Within RPA+rSE@PBEsol//r2SCAN+rVV10, AlCl3 on 1 ML OH-capped 4H-SiC(0001) (one OH atop each top Si) (adsorbed as the whole molecule, 1.02 per square nanometre) (remark: not checked against measurements; an idealized termination; counts from the monomer, though the vapour can be largely dimers) is found to have an adsorption energy (negative if bound) of -1.62 eV.
Within rev-vdW-DF2, HCl adsorbed on Cu(100), with half a layer of Cl in fourfold hollows (c(2×2)) (coverage 0.99 per nm², intact) (remark: not checked against measurements) is found to have an adsorption energy (negative if bound) of -0.15 eV.
RuO$_{4}$ on a fluorinated monoclinic HfO$_{2}$(001) slab with 7.6 F in bridging sites per nm² (molecular adsorption, coverage 0.95 nm⁻²) was studied in HSE06-D3//r2SCAN+rVV10 (remark: not checked against measurements; one of several forms of this termination; the surface is metastable, as it has a lower form), where its adsorption energy (negative if bound) equals -0.82 eV.
Hf(NEtMe)4 adsorbed on bare α-Al2O3(0001) (coverage 0.73 per nm², intact) was studied in RPBE-D3//r2SCAN+rVV10 (remark: not checked against measurements), where its adsorption energy (negative if bound) equals -5.45 eV.